Compound; Symmetry; System; Method; Remark; Result
NaMnCl3; R-3; neutral Mn vacancy, 30-atom cell; HSE06; -; "theoretical gap between filled and empty levels 1.522 eV; net spin moment of the cell 23 μB; largest spin moment on one atom 4.588 μB"
calcium orthosilicate (Ca2SiO4); C2/c; (001) surface, 5.9 Å film; PBEsol; -; theoretical smallest direct gap 3.959 eV
Ta2WSn; Ama2; -; PBEsol; -; "density of states within about 0.4 eV of the Fermi level 0.526 states/eV per atom; energy of mixing from W3Sn and Ta3Sn in the Pm-3n structure -76.93 meV/atom"
diindium selenide (In2Se); C2/m; substitutional Pb impurity at the In site (next to 4 In and 2 Se), 1 in 16; r2SCAN; doubtful: it includes the strain energy of another functional's geometry; substitution energy 0.48 eV
ordered Mg2Si0.25Sn0.75; Pm-3m; (111) surface, 3.8 Å film; HISS; -; theoretical smallest direct gap 1.012 eV
γ-titanium monoaluminide; P4/mmm; substitutional Cr impurity at the Ti site, 1 in 16; PBEsol; -; density of states within about 0.4 eV of the Fermi level 0.871 states/eV per atom
intermetallic TiPt5; -; (100) thin film, about 10 Å thick; PBEsol; -; "lattice constant a 3.937 Å; lattice constant b 11.74 Å; mean distance to the nearest neighbour 2.659 Å; height between the outermost atoms 7.614 Å"
yttrium palladium arsenide (YPdAs); -; (100) thin film, about 14 Å thick (on the ordered crystal's own axes), with Sc for the outermost Y; PBEsol; -; density of states within about 0.2 eV of the Fermi level 0.265 states/eV per atom
TiAl3-type Pd3Ta; -; substitutional Sn impurity at the Ta site, 11.1% Sn; HSE06; -; density of states within about 0.4 eV of the Fermi level 0.284 states/eV per atom
Al5Ga3P4As4; R3m; neutral As vacancy defect (next to 1 Al and 3 Ga), 48-atom cell; r2SCAN+D3(BJ)-ATM; doubtful; "net spin moment of the cell 1 μB; largest spin moment on one atom 0.121 μB"
Ti3GaC; P4/mbm; -; PET-OMAD-S (machine-learned potential); doubtful; formation energy -0.69 eV/atom
HfNbCSn; P63mc; (11-20) surface, 8.1 Å film; MACE-MPA-0 (machine-learned potential); -; surface energy 1.87 J/m2